Computed values

crystal & symmetry & experiment & functional & remark & formation enthalpy [eV atom⁻¹] \\
\hline
cubic diruthenium phosphide & Fm-3m & - & r²SCAN+rVV10 & doubtful: it includes the strain energy of another functional's geometry & -0.35 \\
Ti2IrCo2Al & Amm2 & - & PET-OMat-S (machine-learned potential) & - & -0.51 \\
hexagonal Be-Mg-Ga compound Be9MgGa2 & P-62m & - & DFT (PBE) & doubtful: it includes the strain energy of another functional's geometry & 0.35 \\
hexagonal platinum silicide (Pt2Si3) & P63/mmc & - & DFT (PBE) & - & -0.52 \\
trigonal ordered In0.75Ga0.25As & P3m1 & - & DFT (PBE) & - & -0.23 \\
double perovskite cesium silver antimony chloride & - & - & PET-OMat-S (machine-learned potential) & - & -1.47 \\
triclinic Pd4AsP3Br4 & P1 & - & LAK & doubtful: it includes the strain energy of another functional's geometry & -0.25 \\
alpha-ThSi2-type lanthanum disilicide & - & formation enthalpy -44.4 kcal/mol, or -0.642 eV/atom (298 K) & DFT (PBE) & - & -0.67 \\